Computed values

| Crystal | Symmetry | Case | Theory | Remark | Result |
|---|---|---|---|---|---|
| [SbF(OH)$_2$(H$_2$O)] in aqueous solution | - | seesaw, S = 0 | ωB97M-V/SMD//B3LYP-D4 with no outer waters | - | energy of the highest occupied molecular orbital -10.003 eV; lowest unoccupied molecular orbital (LUMO) energy (state may be diffuse) 0.866 eV; ΔE$_{solv}$ (continuum model) -137.4 kJ mol⁻¹; dipole moment μ 11.76 D |
| amorphous Ta$_2$O$_5$ surface bearing 4.7 OH groups per nm² | - | 3-hexyne adsorbed, 1.27 nm² of surface per supercell | transition-state theory on ωB97M-V//r²SCAN+rVV10 | not checked against measurements; one patch of a glass that a learned potential made; the slab has a lower form | Arrhenius parameter E$_a$ of molecular desorption at 250 °C 0.88 eV; log10 of the molecular desorption rate constant in s⁻¹ at 150 °C 6.5; log10 of the molecular desorption rate constant in s⁻¹ at 250 °C 8.6; log10 of the molecular desorption rate constant in s⁻¹ at 350 °C 9.9; log10 of the molecular desorption rate constant in s⁻¹ at 450 °C 10.9 |
| Co | No. 225 | (111) surface, 16.0 Å thick slab, relaxed (1×1) surface, cleaved between atomic layers 2.00 Å apart, Co atom 1.94 Å below the topmost atom | DFT-PBEsol | - | atomic displacement along the outward surface normal from the bulk-truncated position 0.01 Å; lateral atomic relaxation from the bulk-truncated position 0.00 Å; QTAIM atomic charge 0.02 e; shortest Co-Co interatomic distance 2.401 Å; atomic moment μ$_{at}$ 1.69 μ_B |
| Ge(100)-(2×1)-H phase with all dimers doubly occupied as H–Ge–Ge–H | - | band of the bend of GeH bonded to three Ge (2 modes per cell) at the reacting site before the step Ge-H* + SiMe3(NMe2) → Ge-NMe2* + SiHMe3, computational cell 1.3 nm² in area | r²SCAN+rVV10 | - | intensity-weighted average harmonic wavenumber 555 cm-1; harmonic vibrational frequency upon H-to-D isotopic substitution 396 cm-1 |
| bare TiN (100) substrate | - | N atom (bonded to C and N, and to Ti of the surface) of intact adsorbed 1,2,4-triazole, adsorption density 0.86 nm⁻² | r²SCAN ΔSCF on r²SCAN+rVV10 geometries | not checked against measurements | core-level N 1s binding-energy shift (relative to N bonded to C and N in gaseous triazole, after adding the adsorbate-free surface's work function) -2.65 eV; initial-state part of the N 1s shift (relative to N bonded to C and N in gaseous triazole, after adding the adsorbate-free surface's work function) 0.88 eV; final-state (screening) part of the N 1s shift (relative to N bonded to C and N in gaseous triazole, after adding the adsorbate-free surface's work function) -3.53 eV |
| 4L-WSe$_2$ in the AbA-BcB-AbA-BcB configuration | - | stacking listed bottom to top, anions in uppercase | r²SCAN+rVV10 | not checked against measurements | valence band maximum at the Γ point with respect to the top-surface vacuum level -5.109 eV; fraction of the VBM probability density in layer 1 from the bottom 11 %; fraction of the VBM probability density in layer 2 from the bottom 43 %; fraction of the VBM probability density in layer 3 from the bottom 37 %; fraction of the VBM probability density in layer 4 from the bottom 9 %; conduction band minimum at 0.53 of the way along Γ–K relative to the top vacuum level -3.813 eV |
| gaseous (2,4-dimethylpentadienyl)(ethylcyclopentadienyl)ruthenium (Ru(EtCp)(dmpd)) | - | Ru atom (bonded to 10 C), in the isolated-molecule limit | HSE06 ΔSCF on r²SCAN+rVV10 geometries | its lab check passed, but lacked some of these elements; its calibration, in a metal, may not carry over; less sure for a transition metal in a compound | Ru 3d5/2 ionization potential (IP, relative to vacuum, aligned to one experimental line) 285.62 eV |
| gas-phase ion-pair formation e⁻ + ZrCl4(NCMe) → ZrCl4⁻ + MeCN⁺ + e⁻ | - | NCMe: acetonitrile | ωB97M-V//ωB97X-D3(BJ) | not checked against measurements | thermodynamic energy threshold E$_{thr}$ at 0 K 10.90 eV |
| the reaction CHCO* → CHC* + O* on Pt(111) | - | - | r²SCAN+rVV10//rev-vdW-DF2 | the same calculation in rev-vdW-DF2 missed its lab check | forward activation barrier from the adsorbed reactant 2.73 eV |
| GaAs | - | interstitial nitrogen atom, charge 0, spin 1/2, about C2v symmetry, nucleus: N with 1 As at 1.78 Å and 2 Ga at 1.91 to 1.92 Å, part of the defect, 1.78 Å from the atom with the most spin | r²SCAN on HSE06 geometries | - | quadrupolar coupling constant C$_Q$ for nitrogen-14 -4.32 MHz; Voronoi spin population of the atom 0.071 electrons |
| SiO$_2$ on (110) silicon | - | Si dangling bond (backed by three Si, a centre of the Pb family) (charge 0; spin moment 1 μB; 1.0 Å into the Si from the interface; nearest its centre are Si at 0.0 Å, Si at 2.3 Å and Si at 2.3 Å) in a stack | PBEsol on HSE06 geometries | atoms' shifts narrowly missed their lab check; one small model of the interface | defect-induced initial-state Si 2p core-level shift for one atom 0.0 Å from the defect center 0.12 eV; defect-induced ΔE$_B$(Si 2p) (initial state, averaged over 3 atoms 2.3 Å from the defect center) 0.02 eV; defect-induced ΔE$_B$(O 1s) (initial state, averaged over 2 atoms 3.3 Å from the defect center) 0.01 eV; defect-induced initial-state Si 2p core-level shift for one atom 3.7 Å from the defect center 0.03 eV; defect-induced ΔE$_B$(Si 2p) (initial state, averaged over 4 atoms 3.8 Å from the defect center) 0.01 eV; defect-induced ΔE$_B$(Si 2p) (initial state, averaged over 2 atoms 3.9 Å from the defect center) -0.01 eV |
| gaseous Mo(dmae)⁻ | - | quintet, rearranged, anion of: (2-dimethylaminoethoxo)molybdenum | r²SCAN-D4//ωB97X-D3(BJ) | a ground state's spin is unsure | septet electronic energy relative to the quintet -0.11 eV |